Simulation summary

Calculations on the Se(Sb)⁰ defect (3-fold site) in KSb2Se4 (P-1, #2) (28-atom cell, from the pure elements) with HSE06 hybrid DFT (remark: doubtful: it includes the strain energy of another functional's geometry) yield a ΔEf of 1.97 eV. Calculations on the v(P)⁰ defect (next to 4 Al) in InAlPSb (R3m, #160) (32-atom cell, from the pure elements) with MACE-MPA-0 (machine-learned potential) yield a ΔEf of 2.97 eV.